Formula  Symmetry  Case  Theory  Remark  Result  experiment
Nb3Si5C8  P3m1, #156  +1.2% uniaxial strain along [1-100]  PBEsol  -  theoretical Eg 0.00 eV  -
Mo2Au  I4/mmm  -  PBEsol  -  mean atomic volume 15.8 A^3/atom  -
BaZrIrAl  F-43m  -  WC  -  theoretical Eg 0.00 eV  -
AgGaSTe  P3m1, #156  -  r2SCAN+D3(BJ)  -  E_form 0.01 eV/atom  -
copper selenide Cu2Se3  R-3m, #166  on the lattice of Cu2Te3  r2SCAN+D3(BJ)  -  theoretical Eg 0.00 eV  -
WTi2Al3 intermetallic  Amm2, #38  -  PET-OMat-S (machine-learned potential)  -  mean atomic volume 15.9 A^3/atom  -
ZrMo2O8  P-3m1  +2% uniaxial strain along [11-20]  DD-RSH-CAM  doubtful: the cells may differ in a second way, such as a distortion that only some of them made, so their differences needn't come from the stated change  theoretical Eg 5.43 eV  -
TiTaNiCu2 intermetallic  P4/nmm, #129  -2.4% biaxial strain in the (110) plane  PET-OMat-S (machine-learned potential)  -  strain energy per atom 16.80 meV atom⁻¹; average in-plane normal stress (+ tensile, − compressive) -8.398 GPa  -
neodymium manganese iridium arsenide Nd2MnIr4As3  P-4m2, #115  -  r2SCAN  -  mean atomic volume 18.1 A^3/atom  -
TaMoS2Se2  -  isolated sheet, +1% uniaxial strain along a shortest lattice vector  LDA  -  density of electronic states g(E) within roughly 0.2 eV on either side of the Fermi level 0.534 states/eV per atom  -
yttrium palladium antimonide YPd2Sb  P6_3/mmc, #194  -  PET-OMat-S (machine-learned potential)  -  incompressibility 100 GPa  -
NiO  R-3m  +1.5% uniaxial strain along [1-100], other dimensions held  r2SCAN  -  highest spin magnetic moment among all atomic sites 1.563 μB; strain energy per atom 1.960 meV atom⁻¹; longitudinal stress in uniaxial tension (+) or compression (−) 5.049 GPa  unstrained NiO (NaCl type, rhombohedrally distorted, R-3m): ordered moment = 1.8 μB (for Ni)